Calculations on Pb5Si7 [P3m1] with r²SCAN yield a D_calc of 6.054 g/cm³, an average nearest-neighbour interatomic distance of 2.541 Å, a unit cell dimension a of 4.016 Å, a cell length c of 24.20 Å and an average nearest-neighbor distance at the 4-coordinate Pb site of 3.053 Å.

Calculations on W4MoC4 [I4/m] with r²SCAN yield a D_calc of 14.72 g/cm³, an average nearest-neighbour interatomic distance of 2.155 Å, a unit cell dimension a of 6.795 Å, a cell length c of 4.297 Å and an average nearest-neighbor distance at the 5-coordinate W site of 2.173 Å.

With r²SCAN, we obtain for As4Ir4SeTe3 [R3] a D_calc of 10.91 g/cm³, an average nearest-neighbour interatomic distance of 2.523 Å, a unit cell dimension a of 8.672 Å, a cell length c of 10.72 Å, a mean Te–neighbor distance (4 nearest neighbors) of 2.617 Å and a mean Se–neighbor distance (4 nearest neighbors) of 2.580 Å.

Calculations on ZrCoBi [F-43m] (+2% uniaxial strain along [110]) with r²SCAN yield a D_calc of 10.00 g/cm³, an average nearest-neighbour interatomic distance of 2.660 Å, a shortest Zr nearest-neighbour distance of 2.654 Å, a maximum distance from Zr to its first-shell neighbors of 2.717 Å and a ⟨ε⊥⟩ of -0.557 %.

Calculations on GeBiTe3 [R-3] with r2SCAN+D3(BJ) yield a D_calc of 6.500 g/cm³, an average nearest-neighbour interatomic distance of 2.670 Å, a unit cell dimension a of 7.362 Å, a cell length c of 21.69 Å and an average nearest-neighbor distance at the 4-coordinate Ge site of 2.546 Å.

When SrHfO3 (orthorhombic perovskite, Pnma) is measured, the density is 7.6 g/cm³. With r²SCAN, we obtain for strontium hafnium oxide [Imma] a D_calc of 7.624 g/cm³, an average nearest-neighbour interatomic distance of 2.165 Å, a unit cell dimension a of 5.791 Å, a unit-cell parameter b of 8.136 Å, a cell length c of 5.809 Å and an average nearest-neighbor distance at the 6-coordinate Hf site of 2.079 Å.

With r²SCAN, we obtain for As4Mg2SiSn [I-4] a D_calc of 4.034 g/cm³, an average nearest-neighbour interatomic distance of 2.457 Å, a unit cell dimension a of 5.994 Å, a cell length c of 11.35 Å and an average nearest-neighbor distance at the 4-coordinate Mg site of 2.621 Å.

With r²SCAN, we obtain for O2SW [Cmmm] a D_calc of 5.637 g/cm³, an average nearest-neighbour interatomic distance of 2.011 Å, a unit cell dimension a of 8.496 Å, a unit-cell parameter b of 12.36 Å, a cell length c of 4.174 Å and a mean O–neighbor distance (2 nearest neighbors) of 1.960 Å.

Calculations on Cd2HgS3 [P63mc] with r²SCAN yield a D_calc of 5.635 g/cm³, an average nearest-neighbour interatomic distance of 2.550 Å, a unit cell dimension a of 4.176 Å, a cell length c of 20.36 Å and an average nearest-neighbor distance at the 4-coordinate Hg site of 2.564 Å.

With r²SCAN, we obtain for HfZn3 [Pm-3m] a D_calc of 9.735 g/cm³, an average nearest-neighbour interatomic distance of 2.827 Å, a unit cell dimension a of 3.998 Å and an average nearest-neighbor distance at the 12-coordinate Hf site of 2.827 Å.

As measured, unstrained MgAl2O4 (spinel, Fd-3m) has a density of 3.59 g/cm³ (specific gravity). Calculations on magnesium aluminium oxide spinel (+2% uniaxial strain parallel to [110]) with r²SCAN yield a D_calc of 3.545 g/cm³, an average nearest-neighbour interatomic distance of 1.914 Å, a shortest O nearest-neighbour distance of 1.907 Å, a maximum distance from O to its first-shell neighbors of 1.955 Å and a ⟨ε⊥⟩ of -0.536 %.

Calculations on TiNI [P4/nmm] with rVV10 yield a D_calc of 5.200 g/cm³, an average nearest-neighbour interatomic distance of 2.437 Å, a unit cell dimension a of 3.644 Å, a cell length c of 9.081 Å and an average nearest-neighbor distance at the 4-coordinate Ti site of 2.024 Å.

With HSE06, we obtain for BaSiTe3 [C2/m] a D_calc of 4.987 g/cm³, an average nearest-neighbour interatomic distance of 2.698 Å, a unit cell dimension a of 12.53 Å, a unit-cell parameter b of 10.19 Å, a cell length c of 5.740 Å and a conventional unit cell angle β of 94.55 deg.

Calculations on AlAs6In6Sb [R3m] with PBEsol yield a D_calc of 5.402 g/cm³, an average nearest-neighbour interatomic distance of 2.612 Å, a unit cell dimension a of 4.305 Å, a cell length c of 73.96 Å and an average nearest-neighbor distance at the 4-coordinate As site of 2.620 Å.

Calculations on AgAuZr2 [I4/mmm] with PBEsol yield a D_calc of 10.73 g/cm³, an average nearest-neighbour interatomic distance of 2.983 Å, a unit cell dimension a of 4.237 Å, a cell length c of 8.402 Å and an average nearest-neighbor distance at the 12-coordinate Ag site of 2.988 Å.

Calculations on cadmium tin nitride [R-3m] with r²SCAN yield a D_calc of 8.456 g/cm³, an average nearest-neighbour interatomic distance of 2.283 Å, a unit cell dimension a of 3.255 Å, a cell length c of 16.64 Å and an average nearest-neighbor distance at the 6-coordinate Sn site of 2.225 Å.